Calculated properties

scheelite-type hafnium germanate, aluminum substituting for germanium, 1 of 4 replaced by DFT-PBE → net spin moment of the cell 1 μB, largest spin moment on one atom 0.104 μB
CaF2 (Fm-3m), In substituting for Ca, 1 in 8 by DFT-PBE (remark: doubtful) → net spin moment of the cell 1 μB, largest spin moment on one atom 0.885 μB